[r²SCAN] BaCu₂As₂ (I4/mmm): lowest of the three principal plasma energies = 3.37 eV, solar absorption efficiency of a flat surface = 49 %, −Re(ε)/Im(ε) at a wavelength of 633 nm = 0.00, R(633 nm) = 34 %, visible light transmittance of a film 10 nm thick = 62 %, reflectivity difference ΔR between polarisations at λ = 633 nm = 45 points
[DD-r2SCANH] calcite-type ScBO3 (R-3c): theoretical bandgap energy = 7.77 eV
[r2SCAN+rVV10] cesium hexachloromolybdate(IV) (I4/mmm): ρ_calc = 3.61 g cm⁻³, decomposition energy (negative if stable) = -69 meV per atom, E_coh per atom = 3.55 eV/atom
[r²SCAN] CsZnAlF₆ (Imma): formation energy per atom = -3.34 eV/atom
[GGA-PBEsol] Mo₂H₃ (P3̄m1): ω_log = 25.9 meV, defect-free London length λ_L = 47 nm, intrinsic coherence length ξ_0 = 984 nm, λ⟨ω²⟩ = 864 meV²
[r2SCAN+rVV10] BeThN2 (I-42d): cell volume per atom = 11.9 Å^3/atom
[r²SCAN] La2S (R-3m): ρ_calc = 5.22 g cm⁻³, electronic DOS g(E_F) = 0.855 per eV per atom
[r2SCAN+rVV10] NaCuZrTe₃ (Cmcm): cell volume per atom = 26.5 Å^3/atom
[r²SCAN] Sr₂YbTl₂H₂ (I4/mmm): ρ_calc = 7.38 g cm⁻³, decomposition energy (negative if stable) = 14 meV per atom, E_coh per atom = 2.65 eV/atom, electronic DOS g(E_F) = 0.38 per eV per atom
[r²SCAN] Ba₄Ti₃Si₃O₁₆ (Cmc2₁): total magnetic moment per atom = 0.00 μB per atom
[r2SCAN+rVV10 with independent particles and HSE06's gap, where absorption reaches 1 per μm] InGaSe₂ (P6₃mc): photon energy at which the absorption coefficient reaches 1 μm⁻¹ = 1.40 eV
[r²SCAN] Sm₂CdGe₂ (P4/mbm): cell volume per atom = 23.5 Å^3/atom
[r²SCAN] Sr3Ir(CN)3 (P63/m): formation energy per atom = -0.77 eV/atom
[the Bethe-Salpeter equation (on r2SCAN's bands)] Li3SeCl (R3m): S_1 exciton binding energy (BSE) = 0.470 eV, splitting between the lowest singlet and the lowest bright exciton = 0.000 meV, E(first non-dark singlet) − E(S_1) = 0.000 meV, total oscillator strength per unit volume of the lowest-energy bright exciton = 1.83 per nm³, oscillator strength f of the lowest-energy bright exciton, maximized over light polarization = 2.7 per nm³, energy of the lowest singlet exciton relative to the lowest triplet = 57.9 meV
[r²SCAN] Zr₃CN₂ (I4/mmm): cell volume per atom = 12.4 Å^3/atom
[r²SCAN] BaBeSi (P6₃/mmc): formation energy per atom = -0.23 eV/atom